DFT results

formula & space group & theory & formation energy from exact exchange plus RPA correlation (EXX+RPA) [eV/atom] & RPA atomization energy per atom [eV/atom] \\
\hline
MoGa$_{2}$ & Fddd & the RPA on formation and cohesion (on r²SCAN's orbitals) & -0.15 & 4.08 \\